Computed values

* K₄(SeS)(CO₃) (P3m1): r2SCAN ΔE_f -1.57 eV per atom
* AlWO4 (P-1): derived from DFT (r2SCAN) E_g (r2SCAN starting point of G0W0) 0.83 eV
* Li₇Mn₉Rh₇O₃₂ (lithium manganese rhodium oxide) (P1): r2SCAN+U (remark: the magnetic order is undecided) largest atomic magnetic moment 2.70 μB, volume magnetization μ_0M 0.43 T, energetic preference for ferromagnetism over the lowest-lying alternative ordering 0.0 meV per magnetic atom
* CdSiN₂ (Pna2₁): HSE06 ΔE_f -0.61 eV per atom